crystal  symmetry  case  method  remark  result
Pd$_4$Sn intermetallic  I4/m  -  DFT-r2SCAN  -  magnetic moment 0.00 μB per atom
LaDyAl$_2$O$_6$ (lanthanum dysprosium aluminum oxide)  R32  (10$\bar{1}$4) surface  DFT-r2SCAN  4f levels left out  ionization energy 6.56 eV
Mo7Sb8S14  P3  -  r²SCAN+rVV10  -  enthalpy of formation -0.68 eV per atom
ScZrMnAl2Si  Cmc21  -  DFT-r2SCAN  -  largest local moment 3.26 μB; volume magnetization μ$_{0M}$ 0.00 T; unsigned degree of spin polarisation at E$_F$ 0.00 %; FM stabilisation energy against the most favourable competing order -145 meV per magnetic atom
Nb$_3$PtC$_2$ (niobium platinum carbide)  P6$_3$/mmc  -  DFT-PBEsol  -  cell volume per atom 13.1 Å^3/atom
Cu$_2$TiF$_6$ (copper titanium fluoride)  P4$_2$/mnm  -  DFT-r2SCAN  -  G-modulus 11 GPa; modulus of elasticity in tension 33 GPa
PbBi$_{15}$Mg$_8$Te$_{32}$ (lead bismuth magnesium telluride)  Cm  -  r²SCAN+rVV10  -  incompressibility 34 GPa
CoPdPt$_2$ intermetallic  P4/mmm  (1 1 1) surface  DFT-r2SCAN  -  WF 5.15 eV
full-Heusler Ru$_2$TiSi  -  elements: metals  DFT-r2SCAN  -  lowest antisite pair formation energy 1.50 eV
MnO(SeO$_4$)  C2/c  -  r²SCAN+U+rVV10  -  largest local moment 2.31 μB; volume magnetization μ$_{0M}$ 0.00 T; FM stabilisation energy against the most favourable competing order -63 meV per magnetic atom
Sr$_3$Pd$_2$ intermetallic  P6$_3$/mmc  (0001) surface  DFT-r2SCAN  -  ionization energy 2.32 eV
BSCl  P-3m1  -  optB86b-vdW  -  interlayer sliding barrier 0.81 meV/Å^2; energy barrier for interlayer sliding at the more resistant gap if two exist 1.40 meV/Å^2
HfTaSe4  P2/m  -  r²SCAN+D4  -  D$_{calc}$ 7.82 g/cc; energy relative to the most stable decomposition products 47 meV per atom; electronic density of states at the Fermi level N(E$_F$) 0.35 per eV per atom
Ca$_2$NiIrO$_6$ (calcium nickel iridium oxide)  P2$_1$/c  -  r²SCAN+U  -  magnetic moment 0.00 μB per atom
CsSr$_2$LaRu$_4$Ir$_4$Si$_4$As$_4$  P4/mmm  -  r²SCAN, for its lowest face  -  γ$_s$ 0.32 J m⁻²; work function Φ 0.78 eV
LiTiPd intermetallic  P4/nmm  -  BEEF-vdW  -  D$_{calc}$ 5.75 g/cc; electronic density of states at the Fermi level N(E$_F$) 0.52 per eV per atom